[r2SCAN+rVV10] unsupported (101) nanosheet comprising 8 cationic layers of orthorhombic Pca21-ZrO2, polar axis c, with 3 × (O replaced by NH) on each face per 37 Å² cell (remark: not checked against measurements; it may have no barrier to the lower form; only metastable): change from the bulk in the spacing between cation layers 7 and 8 (counted from the polarization's positive face) = -11.6 %